Formula; Space group; Case; Functional; Remark; CBM effective mass [m₀]
lithium niobate-type MgO3Ti; -; under uniaxial strain of +2.25% in the [1-100] direction; r2SCAN; doubtful; 1.96
vacancy-ordered double perovskite Br6Rb2Se; -; 8 GPa; mTASK; -; 0.28
CdMgO4Zn2; R3m; -; r2SCAN; -; 0.21
C6H7NO3; P2_1/m; 6 GPa; HSE03; -; 2.44
Cu2MgS4Sn; P-42m; -; r2SCAN; -; 0.29
W4Te3Se5; Cm; -; r²SCAN+D3(BJ); doubtful; 0.50
Mg2O4SnZn; P2/m; 8 GPa; SCAN; -; 0.43
AlGaP2; Cm; -; PBEsol; doubtful; 0.31
F6GeTe; R-3; -; HSE06; -; 0.36
orthorhombic InLaO3; -; -; PBEsol; -; 0.47
C6H6In2F2O4; P-1; 1 GPa; r²SCAN+D3(BJ)-ATM+SOC; -; 0.93
BrCuINa; P3m1; -; r2SCAN; -; 0.25
BaO2Zn; P3_121; ε_biax = -2.4% in the (10-10) plane, all other strains zero; optB88-vdW; -; 0.38
Cu2MgSe4Si; I-42m; -; PBEsol; -; 0.11
Cl12NiTa2; P-1; under uniaxial strain of -1.2% in the [100] direction; rVV10; doubtful; 4.13
Ga7InSSe7; P3m1; ε_biax = +3% in the (0001) plane, all other strains zero; PBEsol+D3(BJ); -; 0.10